Ge1 P2 Zn1 in I4̄2d, at the lattice parameters of ZnGeAs₂ by HSE06 => average nearest-neighbour interatomic distance 2.436 Å, ⟨dNN⟩ (P site, 4-fold coordination) 2.456 Å
C2 Cs1 Pt1 Rb1 in P3m1 by LDA => mean atomic volume 25.6 A^3/atom
H2 S3 Se1 Y2 in Pm, uniaxial [010] strain of +1.5%, laterally clamped by rVV10 => min. optical phonon freq. at Γ (imag. as negative) 61.29 cm⁻¹
CdBiP in I212121 by r2SCAN => density of states within about 0.2 eV of the Fermi energy 0.021 states/eV per atom, arithmetic mean of the Voigt and Reuss shear moduli 19.76 GPa, modulus of elasticity (Hill average) 50.21 GPa, isotropic Poisson ratio (VRH) 0.270, longitudinal wave velocity of the polycrystalline aggregate 2.984 km/s, polycrystalline shear wave velocity 1.674 km/s
Cl3 Li7 O2 in I4/mmm by vdW-DF3-opt1 => conduction-band effective mass 0.55 m_0
Be1 Hg1 Te3 Zn1 in Imm2 by PBEsol => B0 50 GPa
Al1 Ir1 Rh1 Zn1 in F4̄3m, (110) biaxial strain, ε = -0.8% by HSE06 => theoretical energy gap 0.00 eV
In1 Li1 Pd1 Ti1 in F4̄3m by PBE0 => theoretical direct band gap 1.984 eV
HfCo3 in Pm-3m by PET-OMat-S (machine-learned potential) => longitudinal wave velocity of the polycrystalline aggregate 4.570 km/s, polycrystalline shear wave velocity 2.228 km/s, Debye temperature from elastic constants 319.4 K
Ba2ScSnO6 in Fm-3m by WC => density of states within about 0.2 eV of the Fermi energy 0.781 states/eV per atom
Bi3 S1 Se2 Te3 Tl3 in Cm by PBEsol => mean atomic volume 30.8 A^3/atom
Hg3 Pb1 S5 Zn1 in R3m by PBEsol => mean atomic volume 25.5 A^3/atom
Nb2W3Cr4 in P-3m1 by r2SCAN => heat of formation 0.14 eV per atom
C5 Nb2 Si2 Ti1 in P3m1 by RPA@r²SCAN => heat of formation -0.04 eV per atom
4H-SiC in P63mc, +2.4% uniaxial strain along [11-20] by GLLB-SC => theoretical direct band gap 4.598 eV [measured: unstrained SiC (3C, F-43m): smallest direct gap 6.0 eV (298 K)]
hexagonal La2O3 in P-3m1 by PBEsol => largest normal-mode wavenumber at the simulation cell's Brillouin-zone center 532.8 cm⁻¹